DFT results

| compound | symmetry | system | method | remark | result |
|---|---|---|---|---|---|
| rhombohedral BaNbP₂ | #166 | - | RPA@r2SCAN | - | E_form -0.88 eV atom⁻¹ |
| trigonal LiHf₂Cl₆ | #162 | at p = 2 GPa | HISS | - | DOS within ~0.2 eV of EF 0.524 states/eV per atom |
| tetragonal Al₂CoCu₂ | #139 | - | RPA@PBEsol | doubtful: it includes the strain energy of another functional's geometry | E_form -0.33 eV atom⁻¹ |
| monoclinic HfTiVSe₆ | #8 | uniaxial [010] strain of +3%, laterally clamped | rev-vdW-DF2 | - | net magnetic moment μ 0.13 μB per atom |